DFT results

## monoclinic gallium(III) telluride (Cm), neutral v_Te defect (2-fold site), 35-atom cell, Te-rich
r2SCAN results
E_f: 1.3 eV

## MgLa9Sn2 (P4/mmm), neutral Mg-on-Sn antisite, 24-atom cell, from the pure elements
r²SCAN+SOC results
remark: doubtful: it includes the strain energy of another functional's geometry
E_f: 2.0 eV

## orthorhombic Ag2CuAl2 (Imm2), neutral Cu_Ag defect (next to 6 Ag, 2 Al and 4 Cu), 35-atom cell, from the pure elements
HSE06 results
remark: doubtful: it includes the strain energy of another functional's geometry
E_f: 0.0 eV

## rhombohedral Sc2GeSe4 (R3m), neutral v_Sc defect (site 1 of 2), 28-atom cell, from the pure elements
r²SCAN+D3(BJ) results
E_f: 6.2 eV